{"formula": "molybdenum(IV) telluride", "case": "freestanding sheet, two layers, parallel, Te over a hollow", "xc": "PBE", "remark": "doubtful", "electron affinity [eV]": 3.79}